MACE-MPA-0 (machine-learned potential) run on orthorhombic MnZn₃SeTe₃ [Amm2], pressure: 4 GPa finished: volume = 26.7 Å³ per atom
DFT-PBE run on rhombohedral YV₃O₆ [R3] finished: volume = 11.0 Å³ per atom